Computed values

| compound | symmetry | case | theory | result |
|---|---|---|---|---|
| YVSe4 | I41/a | - | r²SCAN | lowest zone-center optical phonon frequency (negative if imaginary) 46.03 cm^-1 |
| ZrMnCoGe | F-43m | -3% equibiaxial strain in (001) | B3LYP+SOC | calculated electronic band gap 1.3 eV |